Q: What does B3LYP-D4/C-PCM give for the second transition state in the aqueous cleavage of the Si-Si bond of Si(OSiH3)3-SiH3 (a cluster model of silicon under its native oxide) by HF2⁻ (3 further explicit waters, etchant at 1 mol/L, associative path; at this point: Si-Si breaks)?
A: The Si-Si distance (bond to the leaving group) is 3.015 Å and the magnitude of the imaginary frequency is 136 cm-1.

Task: estimate the B3LYP-D4/C-PCM result for the first transition state in the aqueous cleavage of the Si-Si bond of SiH2(OH)-SiH2PH2 (a cluster model of phosphorus-doped silicon) by F⁻ (3 further explicit waters, etchant at 1 mol/L, associative path; at this point: Si-F forms).
Answer: Si-Si distance (bond to the leaving group) 2.344 Å, magnitude of the imaginary frequency 86 cm-1, Si-F distance (forming bond) 2.245 Å and angle between the forming bond and the bond to the leaving group 77 degrees

Task: estimate the B3LYP-D4/C-PCM result for the second transition state in the aqueous cleavage of the Si-Si bond of Si(GeH3)2(OH)-SiH3 (a cluster model of SiGe) by HF2⁻ (3 further explicit waters, etchant at 1 mol/L, associative path; at this point: Si-Si breaks).
Answer: Si-Si distance (bond to the leaving group) 3.363 Å and magnitude of the imaginary frequency 127 cm-1

Task: estimate the B3LYP-D4/C-PCM result for the first transition state in the aqueous cleavage of the Si-Si bond of Si(SiH3)(OH)F-SiH3 (a cluster model of silicon) by water (3 further explicit waters, in pure water, associative path; at this point: Si-O forms and 2 H transfers).
Answer: Si-Si distance (bond to the leaving group) 2.362 Å, magnitude of the imaginary frequency 559 cm-1, Si-O distance (forming bond) 1.819 Å and angle between the forming bond and the bond to the leaving group 95 degrees

Q: What does B3LYP-D4/C-PCM give for the first transition state in the aqueous cleavage of the Si-Si bond of Si(SiH3)F2-SiH3 (a cluster model of silicon) by HF2⁻ (3 further explicit waters, etchant at 1 mol/L, associative path; at this point: Si-F forms) (remark: the vibrations don't confirm a saddle)?
A: The Si-Si distance (bond to the leaving group) is 2.345 Å, the magnitude of the imaginary frequency is 20 cm-1, the Si-F distance (forming bond) is 2.227 Å and the angle between the forming bond and the bond to the leaving group is 80 degrees.

Q: What does B3LYP-D4/C-PCM give for the second intermediate in the aqueous cleavage of the Si-Si bond of SiH2(OH)-Si(OH)3 (a cluster model of silicon) by water (3 further explicit waters, in pure water, associative path; at this point: with the bond broken and a new group on the center)?
A: The Si-Si distance (bond to the leaving group) is 4.600 Å.

Q: What does B3LYP-D4/C-PCM give for the second transition state in the aqueous oxidation of the Si-Si bond of Si(OH)3-SiH3 (a cluster model of silicon) by HO2⁻ (no further explicit waters, etchant at 1 mol/L, multistep oxidation; at this point: Si-O forms, Si-Si breaks, O-O breaks and H transfer)?
A: The Si-Si distance (bond to the leaving group) is 2.472 Å and the magnitude of the imaginary frequency is 451 cm-1.

Task: estimate the B3LYP-D4/C-PCM result for the first transition state in the aqueous cleavage of the Si-Si bond of SiH-Si under the dimer of a nine-atom cage cut from Si(100) and capped with H (a cluster model of silicon) by OH⁻ (3 further explicit waters, etchant at 1 mol/L, associative path; at this point: Si-O forms).
Answer: Si-Si distance (bond to the leaving group) 2.344 Å, magnitude of the imaginary frequency 121 cm-1, Si-O distance (forming bond) 2.364 Å and angle between the forming bond and the bond to the leaving group 82 degrees